Relaxed structures from a DFT study of Cl on O's site next to Sr on Zr's site in ZrO2 (P21/c); at a 3-fold site of O

They can include metastable forms, forms that only their symmetry keeps from distorting, and reference structures, such as a clean host or a free molecule. Many lattices were held, and may come from another functional. Learned potentials proposed many of the starting structures, and made any amorphous part.

A supercell with the defect (1 Cl, 47 O, 1 Sr and 23 Zr atoms, charge +3), relaxed in r2SCAN:
72
Lattice="-6.0151 5.2249 5.2704 -6.0151 -5.2249 5.2704 3.43 0 10.5114" pbc="T T T"
Cl -3.033 -2.443 2.739
Sr -2.01 0.215 3.886
Zr -4.724 2.584 4.16
O -3.106 -1.836 4.295
O -0.872 1.479 5.328
O -5.672 3.957 5.297
O -5.829 -1.299 5.4
O -0.67 -1.297 5.426
O -3.722 1.452 5.67
O -3.953 -3.503 6.008
Zr -7.146 2.765 6.299
Zr -2.154 2.808 6.344
Zr -2.143 -2.469 6.389
Zr -5.066 0.201 6.765
Zr 0.028 0.211 6.769
O -3.385 -0.952 7.027
O -6.549 -3.749 7.803
O -6.642 1.292 7.757
O -1.547 1.342 7.774
O -6.189 3.845 7.865
O -1.071 -1.36 8.019
O -6.178 -1.281 8.022
O -4.266 1.037 8.522
O -4.242 -4.277 8.655
O 0.755 0.885 8.716
O -9.54 0.845 8.76
Zr -2.656 -0.203 8.91
Zr -7.718 -0.209 8.996
Zr 2.44 -0.219 8.953
Zr -5.462 -2.796 9.428
Zr -5.573 2.473 9.374
O -8.861 -1.904 9.537
O -3.854 -1.611 9.769
O -3.859 3.584 9.756
O -7.126 1.326 10.362
O -2.004 1.276 10.369
O -1.512 -1.296 10.587
O -6.67 -1.189 10.645
O -4.731 1.667 11.246
O -4.604 -3.62 11.301
Zr -3.084 -2.412 11.626
O 0.339 1.617 11.607
Zr -3.108 2.864 11.589
Zr -1.06 0.201 11.874
Zr -5.94 0.23 12.023
Zr -11.114 0.234 12.145
O -9.404 -0.943 12.33
O 0.668 -1.003 12.404
O -4.264 -0.901 12.398
O -4.323 4.259 12.405
O -7.507 1.325 13.024
O -2.429 -3.879 13.079
O -2.21 1.366 13.12
O -1.95 3.94 13.202
O -7.036 -1.358 13.276
O -1.967 -1.276 13.294
O -5.166 0.947 13.959
Zr -8.613 -0.224 14.245
Zr -3.547 -0.241 14.287
Zr -6.431 -2.807 14.661
Zr -6.396 2.417 14.677
Zr -1.57 -2.911 14.794
O -4.698 -1.787 15.021
O -4.673 3.53 15.079
O -2.97 -4.035 15.747
O -7.9 1.256 15.673
O -2.778 1.3 15.674
O -7.499 -1.304 15.893
O -5.596 1.748 16.644
Zr -3.97 -2.384 16.985
Zr -6.869 0.169 17.3
O -5.118 -0.831 17.584

A supercell with the defect (1 Cl, 47 O, 1 Sr and 23 Zr atoms, charge +3), relaxed in HSE06:
72
Lattice="-6.0151 5.2249 5.2704 -6.0151 -5.2249 5.2704 3.43 0 10.5114" pbc="T T T"
Cl -3.03 -2.398 2.743
Sr -1.973 0.212 3.892
Zr -4.724 2.592 4.172
O -3.102 -1.837 4.257
O -0.867 1.491 5.333
O -5.685 3.947 5.301
O -5.828 -1.308 5.396
O -0.679 -1.298 5.441
O -3.727 1.457 5.675
O -3.944 -3.506 5.998
Zr -7.147 2.74 6.292
Zr -2.155 2.813 6.345
Zr -2.133 -2.474 6.405
Zr -5.06 0.193 6.77
Zr 0.034 0.218 6.775
O -3.385 -0.96 7.035
O -6.539 -3.745 7.796
O -6.637 1.286 7.757
O -1.54 1.338 7.774
O -6.195 3.834 7.859
O -1.08 -1.366 8.03
O -6.19 -1.281 8.024
O -4.265 1.032 8.517
O -4.241 -4.27 8.646
O 0.764 0.902 8.701
O -9.541 0.847 8.751
Zr -2.654 -0.208 8.907
Zr -7.73 -0.203 8.996
Zr 2.435 -0.222 8.955
Zr -5.459 -2.79 9.428
Zr -5.566 2.465 9.374
O -8.876 -1.885 9.57
O -3.857 -1.608 9.776
O -3.87 3.596 9.771
O -7.117 1.335 10.361
O -1.997 1.28 10.365
O -1.52 -1.291 10.593
O -6.683 -1.179 10.652
O -4.722 1.658 11.233
O -4.6 -3.623 11.287
Zr -3.084 -2.415 11.621
O 0.35 1.6 11.581
Zr -3.115 2.875 11.587
Zr -1.064 0.214 11.864
Zr -5.931 0.23 12.025
Zr -11.106 0.232 12.149
O 0.649 -1.016 12.434
O -9.41 -0.949 12.351
O -4.27 -0.915 12.408
O -4.334 4.25 12.422
O -7.494 1.321 13.024
O -2.425 -3.881 13.076
O -2.182 1.368 13.122
O -1.966 3.939 13.208
O -7.049 -1.359 13.284
O -1.973 -1.283 13.288
O -5.146 0.96 13.937
Zr -8.619 -0.223 14.248
Zr -3.545 -0.252 14.278
Zr -6.43 -2.804 14.662
Zr -6.384 2.406 14.689
Zr -1.563 -2.931 14.789
O -4.707 -1.772 15.034
O -4.683 3.547 15.099
O -2.956 -4.038 15.74
O -7.893 1.257 15.671
O -2.772 1.295 15.673
O -7.512 -1.302 15.899
O -5.591 1.737 16.627
Zr -3.966 -2.382 16.978
Zr -6.856 0.176 17.312
O -5.127 -0.855 17.604

A supercell with the defect (1 Cl, 47 O, 1 Sr and 23 Zr atoms, charge +3), relaxed in PBEsol:
72
Lattice="-6.0151 5.2249 5.2704 -6.0151 -5.2249 5.2704 3.43 0 10.5114" pbc="T T T"
Cl -3.049 -2.489 2.726
Sr -1.955 0.152 3.876
Zr -4.732 2.581 4.18
O -3.108 -1.852 4.308
O -0.881 1.477 5.326
O -5.685 3.964 5.305
O -5.834 -1.289 5.4
O -0.658 -1.305 5.437
O -3.723 1.468 5.684
O -3.951 -3.508 6.002
Zr -7.155 2.784 6.312
Zr -2.149 2.821 6.347
Zr -2.143 -2.464 6.386
Zr -5.065 0.216 6.765
Zr 0.027 0.222 6.774
O -3.389 -0.951 7.028
O -6.552 -3.741 7.796
O -6.642 1.3 7.761
O -1.544 1.343 7.779
O -6.182 3.847 7.876
O -1.074 -1.36 8.019
O -6.179 -1.278 8.021
O -4.269 1.028 8.529
O -4.246 -4.281 8.658
O -9.508 0.892 8.733
O 0.764 0.889 8.706
Zr -2.656 -0.21 8.91
Zr -7.698 -0.218 8.999
Zr 2.443 -0.224 8.955
Zr -5.464 -2.803 9.429
Zr -5.569 2.463 9.381
O -8.889 -1.85 9.577
O -3.855 -1.617 9.769
O -3.856 3.575 9.759
O -7.117 1.318 10.369
O -2.01 1.27 10.367
O -1.518 -1.296 10.582
O -6.661 -1.194 10.647
O -4.608 -3.615 11.297
O -4.728 1.67 11.253
O 0.336 1.632 11.541
Zr -3.085 -2.402 11.625
Zr -3.103 2.866 11.594
Zr -1.046 0.2 11.87
Zr -5.945 0.237 12.028
Zr -11.114 0.246 12.143
O -9.408 -0.94 12.344
O 0.673 -0.986 12.379
O -4.268 -0.896 12.398
O -4.316 4.268 12.401
O -7.509 1.329 13.026
O -2.419 -3.879 13.077
O -2.187 1.371 13.124
O -1.947 3.945 13.211
O -7.039 -1.358 13.279
O -1.974 -1.276 13.287
O -5.168 0.95 13.959
Zr -8.613 -0.235 14.245
Zr -3.547 -0.238 14.282
Zr -6.433 -2.822 14.67
Zr -6.404 2.415 14.674
Zr -1.578 -2.892 14.794
O -4.699 -1.776 15.017
O -4.674 3.52 15.069
O -2.967 -4.031 15.743
O -7.898 1.252 15.672
O -2.783 1.306 15.68
O -7.504 -1.306 15.895
O -5.604 1.749 16.655
Zr -3.975 -2.373 16.974
Zr -6.884 0.165 17.295
O -5.134 -0.842 17.602

A supercell with the defect (1 Cl, 47 O, 1 Sr and 23 Zr atoms, charge +3), relaxed in RPBE:
72
Lattice="-6.0151 5.2249 5.2704 -6.0151 -5.2249 5.2704 3.43 0 10.5114" pbc="T T T"
Cl -3.038 -2.471 2.73
Sr -2.044 0.227 3.878
Zr -4.723 2.577 4.152
O -3.118 -1.825 4.315
O -0.876 1.467 5.321
O -5.656 3.963 5.293
O -5.826 -1.293 5.404
O -0.665 -1.295 5.416
O -3.716 1.444 5.662
O -3.954 -3.504 6.014
Zr -7.138 2.781 6.302
Zr -2.156 2.807 6.34
Zr -2.144 -2.462 6.382
Zr -5.065 0.209 6.765
Zr 0.025 0.207 6.766
O -3.389 -0.954 7.028
O -6.556 -3.754 7.81
O -6.646 1.296 7.759
O -1.553 1.343 7.769
O -6.175 3.849 7.868
O -1.065 -1.36 8.013
O -6.167 -1.282 8.022
O -4.26 1.047 8.523
O -4.235 -4.277 8.662
O 0.742 0.865 8.737
O -9.541 0.846 8.766
Zr -2.656 -0.207 8.912
Zr -7.709 -0.214 8.994
Zr 2.443 -0.22 8.953
Zr -5.463 -2.804 9.428
Zr -5.575 2.475 9.372
O -8.852 -1.919 9.508
O -3.857 3.582 9.749
O -3.86 -1.605 9.77
O -7.13 1.319 10.362
O -2.008 1.275 10.369
O -1.506 -1.297 10.58
O -6.665 -1.195 10.643
O -4.605 -3.62 11.313
O -4.73 1.666 11.255
Zr -3.086 -2.404 11.63
O 0.332 1.629 11.649
Zr -3.104 2.86 11.59
Zr -1.057 0.198 11.879
Zr -5.946 0.232 12.021
Zr -11.113 0.239 12.146
O -9.402 -0.945 12.317
O 0.689 -0.988 12.374
O -4.266 -0.898 12.395
O -4.319 4.26 12.395
O -7.515 1.327 13.022
O -2.437 -3.876 13.081
O -2.225 1.365 13.122
O -1.939 3.939 13.195
O -7.028 -1.361 13.271
O -1.961 -1.271 13.294
O -5.178 0.935 13.975
Zr -8.608 -0.23 14.243
Zr -3.549 -0.242 14.291
Zr -6.434 -2.811 14.655
Zr -6.401 2.418 14.67
Zr -1.578 -2.903 14.8
O -4.689 -1.806 15.009
O -4.662 3.513 15.06
O -7.905 1.254 15.673
O -2.781 1.299 15.674
O -2.983 -4.038 15.755
O -7.489 -1.306 15.889
O -5.595 1.753 16.656
Zr -3.973 -2.384 16.991
Zr -6.876 0.168 17.292
O -5.108 -0.81 17.562
